First-principles data

r²SCAN predicts that monoclinic Mo3Ta5 in C2/m has a C_abs/V of a small sphere in water (400–700 nm) of 11 μm²/μm³ and a C_abs/V of a small sphere in water (700–1350 nm) of 4.5 μm²/μm³.
r²SCAN+rVV10 predicts that monoclinic VMnSe4 in P2/m has a magnetic moment per atom of 0.69 μB/atom.
r²SCAN predicts that orthorhombic Sn2LaCa3 in Pmc2_1 has an abs(m_spin) on La (SOC) of 0.21 μB and a total spin moment M_spin with spin–orbit coupling (SOC) of 0.95 μB per formula unit.
r²SCAN gives tetragonal ScSmSi in I4/mmm a Sm site magnetic moment without 4f moments of 0.24 μB, a Sc site magnetic moment without 4f moments of 0.23 μB and a Si site magnetic moment without 4f moments of -0.05 μB.
r²SCAN gives tetragonal AgNiLa2C in P4/mmm a mean net atomic charge of La from Bader analysis of 1.44 e, a mean net atomic charge of Ni from Bader analysis of -0.25 e, a mean net atomic charge of Ag from Bader analysis of -1.16 e and a mean net atomic charge of C from Bader analysis of -1.46 e.
r²SCAN predicts that tetragonal Pd12CoMn3 in P4/mmm has a magnetization of 0.89 T and a spin polarization P at the Fermi energy of -50 %.
r²SCAN predicts that hexagonal Sc4C2SbSe in P-6m2 has an imaginary part of the dielectric constant due to interband transitions at 3 eV of 8.0 and an imaginary part of the dielectric constant due to interband transitions at 5 eV of 8.7.
r²SCAN+U gives monoclinic NiMgF5 in C2/c a closest Ni–F contact distance of 1.79 Å and a closest Mg–F contact distance of 1.94 Å.
r²SCAN+U gives Cs3PbCo2F9 in P-3m1 a mean net atomic charge of Cs from Bader analysis of 0.91 e, a mean net atomic charge of Pb from Bader analysis of 1.58 e, a mean net atomic charge of Co from Bader analysis of 1.54 e and a mean net atomic charge of F from Bader analysis of -0.82 e.
r²SCAN+U gives Fr2AgNiF6 in I4/mmm a mean atomic volume of 17.3 A^3/atom.
r²SCAN+rVV10 gives C22H32Na2O16 in P-1 an E_hull of 117 meV atom⁻¹, a cohesion energy of 4.71 eV atom⁻¹ and a density of 1.52 g/cm^3.
r²SCAN predicts that trigonal GaRaLiF6 in P312 has a zz component of the Li electric-field-gradient tensor in its principal axis system of 0.00 ×10²¹ V/m², a zz component of the Ra electric-field-gradient tensor in its principal axis system of -22.4 ×10²¹ V/m², an asymmetry parameter of the electric field gradient at Ra of 0.00, a zz component of the Ga electric-field-gradient tensor in its principal axis system of -0.48 ×10²¹ V/m², an asymmetry parameter of the electric field gradient at Ga of 0.00 and an absolute value of eQV_zz/h at the gallium nucleus of 1.98 MHz.
r²SCAN gives LaScGe3 in P63/mmc an unscreened Drude plasma frequency ħω_p of 3.40 eV, a minimum principal-axis bare plasma energy ħω_p,min of 3.18 eV, an energy of the lowest plasmon mode of 15.23 eV, an αs (opaque sample) of 48 %, a fraction of daylight transmitted by a 10-nm-thick film of 26 % and a width of the photon-energy range with hyperbolic dispersion of 0.00 eV.
r²SCAN predicts that Zn2Ga4Al3 in P3m1 has a Zn 3d projected DOS at the Fermi level (states/eV per Zn atom) of 0.011, a Ga 4s projected DOS at the Fermi level (states/eV per Ga atom) of 0.11, a Ga 4p projected DOS at the Fermi level (states/eV per Ga atom) of 0.26 and an Al 3p projected DOS at the Fermi level (states/eV per Al atom) of 0.25.
r²SCAN+rVV10 shifted to the HSE06 gap gives triclinic C9H9N3O6 in P-1 an E_onset (direct absorption, α = 1/μm) of 3.44 eV, a calculated excess of the optical onset over the energy gap of 0.02 eV, an E_onset (direct absorption, α = 10/μm) of 3.47 eV, an α_direct at λ = 589 nm of 0.00 per μm and an ideal solar cell efficiency for a 0.5 μm thick absorber with direct absorption only of 1.5 %.
r²SCAN+rVV10 predicts that monoclinic Y2La3CaSe6 in C2/m has a Fermi-level density of states of 0.46 per eV per atom.
r²SCAN predicts that triclinic NiTa2Ge in P-1 has a reflectance at a wavelength of 450 nm of 48 %, a reflectance at a wavelength of 550 nm of 49 %, a reflectance at a wavelength of 633 nm of 52 % and a reflectance at a wavelength of 650 nm of 52 %.
r²SCAN gives monoclinic Sn2Pd2Sr in C2/m a shear modulus of 19.0 GPa, a Young's modulus of 52.3 GPa, a negative ratio of transverse to axial strain of 0.38, a density of 7.47 g/cm^3, a B of 69.8 GPa and an AU of 1.3.
r²SCAN gives Mg2Ag8Sn in C2/m an Ag 4d projected DOS at the Fermi level (states/eV per Ag atom) of 0.035, a Sn 5s projected DOS at the Fermi level (states/eV per Sn atom) of 0.063 and a Sn 5p projected DOS at the Fermi level (states/eV per Sn atom) of 0.64.
r²SCAN+rVV10 gives rhombohedral Sc2CF2 in R-3m a me* of 0.72 mₑ.
r²SCAN predicts that rhombohedral TiSc2CaO6 in R3 has an E_hull of 74 meV atom⁻¹, a cohesion energy of 6.77 eV atom⁻¹ and a density of 3.84 g/cm^3.
r²SCAN gives monoclinic Al2Nd4O9 a b-axis hole effective mass of 4.1 mₑ, a hole mass along an axis tilted 21° from [101] of 8.0 mₑ and an effective hole mass mh parallel to [10−1] of 11 mₑ.
r²SCAN gives orthorhombic AlAuCu in Ama2 a plasma energy ħω_p of 7.40 eV, a r.m.s. Fermi speed of 10.8 ×10⁵ m/s, a product of resistivity and mean free path of 9.93 ×10⁻¹⁶ Ω m², a minimum plasma frequency of 6.54 eV, an ωp,max of 8.02 eV and a ρλ product along the best axis of 8.73 ×10⁻¹⁶ Ω m².
r²SCAN predicts that TlGdW2O8 in C2/c has a magnetic moment per atom of 0.00 μB/atom.